At the r²SCAN level, AgCdInS3 (Cm) (remark: without LO-TO splitting) shows a top zone-centre optical mode of 335 cm^-1.
According to r2SCAN+rVV10, hexagonal B₂Co₃Sc (P6/mmm, No. 191) has a N(E) within ~0.2 eV of E_F of 0.498 states/eV per atom.
At the PET-OMAD-S (machine-learned potential) level, trigonal CGaHfTa (P3̄m1, No. 164) (remark: without LO-TO splitting) shows a top zone-centre optical mode of 655 cm^-1.
According to LDA, tetragonal NTa₂Ti (P4/nmm, No. 129) has a N(E) within ~0.2 eV of E_F of 0.602 states/eV per atom.
At the r2SCAN+D3(BJ)-ATM level, orthorhombic NbO₄Tl (Pnc2, No. 30) shows an effective mass of electrons of 0.92 m₀.
According to WC, ZrAuGa (P-6m2) has a N(E) within ~0.4 eV of E_F of 0.372 states/eV per atom.
At the GGA-PBEsol level, monoclinic Si₄TiVZr₂ (Pm, No. 6) shows a ΔH_f of -0.78 eV atom⁻¹.
According to r²SCAN, Cu2ZrBi2 (P-3m1) has a lowest zone-centre optic mode frequency (negative when imaginary) of 57.34 cm^-1.
According to GGA-PBEsol, SrTaP2O8 (C2/m) (-2% biaxial strain in the (001) plane) has a lattice parameter a of 8.076 Å, a b of 5.216 Å, a unit-cell edge length c of 7.572 Å, a ρ of 4.784 g/cc, a mean nearest-neighbour (NN) spacing of 1.658 Å and a smallest first-neighbour distance of phosphorus of 1.510 Å.
At the HSE level, SrPdP (I41md) (-1.5% uniaxial strain along [100]) shows a N(E) within ~0.2 eV of E_F of 0.339 states/eV per atom, a strain energy E_s of 1.501 meV atom⁻¹ and a uniaxial normal stress (compression negative) of -1.429 GPa.
At the RPA@r2SCAN level, orthorhombic MoTaW₂ (Imm2, No. 44) shows a ΔH_f of -0.08 eV atom⁻¹.
According to r2SCAN+D3(BJ)+SOC, hexagonal IrLu (P6₃/mmc, No. 194) (uniaxially strained by +2.4% along [0001], zero transverse strain) has a N(E) within ~0.2 eV of E_F of 0.745 states/eV per atom, an average v_F of 3.878 10⁵ m/s, a strain energy E_s of 8.868 meV atom⁻¹ and a uniaxial normal stress (compression negative) of 5.375 GPa.
According to r²SCAN, tetragonal In₂Zn (I4/mcm, No. 140) has a bulk resistivity at room temperature of 12.6 μΩ cm.
According to revTPSS, rhombohedral Hg₃MgSeTe₃ (R3m, No. 160) has a calculated band gap E_g of 0.00 eV.
According to GGA-PBEsol, orthorhombic AgSSeY (Cmm2, No. 35) (uniaxial strain ∥ [010]: +1.5%) (remark: doubtful) has an ε_s of 19.0.
According to AM05, monoclinic AgInSe₃Zr (P2₁/m, No. 11) has a calculated band gap E_g of 0.42 eV.